Q: What does r²SCAN + SOC give for NaMnSb (P4/nmm)?
A: The Mn orbital moment for magnetization along the c axis is 0.034 μB and the orbital moment per Mn atom (M ∥ a) is 0.027 μB.

Q: What does r²SCAN+rVV10 give for AlN (0001)A (P6_3mc) on a ZrO2 (111) (Fm-3m) substrate?
A: The work of separation per unit area is 3.11 J/m^2, the shortest interatomic distance across the interface is 1.71 Å and the interface dipole Δ is 1.18 eV.

Task: estimate the r²SCAN + SOC result for MgCoIrAl (F-43m).
Answer: Co orbital moment for magnetization along [1 −1 1] 0.025 μB and Co orbital moment for magnetization along [110] 0.022 μB

Task: estimate the HSE06 + SOC result for Si0.3125Ge0.6875/Si0.53125Ge0.34375Sn0.125 on Ge(001) (remark: the electron barrier from the first layer into the second missed its lab check).
Answer: conduction band discontinuity ΔE_c (positive if higher in the second layer) 0.000 eV, valence band discontinuity ΔE_v (positive if higher in the first layer) 0.080 eV and theoretical E_g(second layer) 0.850 eV

Q: What does DFT (r2SCAN) give for Al9Si2O16(BO3) (Cm)?
A: The refractive index for light polarized at θ = 50° from z and φ = 180° from x is 1.631, the refractive index for light polarized at θ = 40° from z and φ = 0° from x is 1.646 and the refractive index n_b (E ∥ b) is 1.657.

Task: estimate the r²SCAN + SOC result for La3CuSnSe7 (P6_3).
Answer: Seebeck coefficient S of the undoped material at 900 K -245 μV/K

Task: estimate the hybrid DFT (HSE06) result for a hafnium vacancy (VHf) in pyrochlore La2Hf2O7.
Answer: (+3/+4) charge transition level above the VBM 1.12 eV

Task: estimate the DFT (r2SCAN) result for LaCuAu2 (C2/c).
Answer: EFG V_zz (Au) -19.8 ×10²¹ V/m², asymmetry parameter η of the Au EFG tensor 0.31, abs(C_Q) for Au 262 MHz and highest Au NQR frequency 133 MHz